First-principles data

Formula & Case & Method & Remark & Solute-to-nearest-Ru distance for the S solute [Å] & Solute-to-nearest-Al distance for the S solute [Å] & Solute-to-nearest-O distance for the S solute [Å] & Bader charge on the S solute atom [e] & Site volume of the S solute from Voronoi tessellation [Å^3] \\
\hline
Al-site S at the coincidence interface of RuAl(110) on O-terminated α-quartz SiO$_2$(0001) & optimal segregation site, A = 1.26 nm² per solute, coincidence lattice of 10:6 surface meshes, azimuthal rotation 0°, SiO$_2$ strained by 1.1% and -1% & r²SCAN & an idealized interface, with no sites tried inside the SiO2; the partner has distorted; may not be fully relaxed; the host has moments that may be an artifact; the interface was relaxed in a higher electronic state & 2.28 & 2.42 & 3.13 & -0.89 & 17.6 \\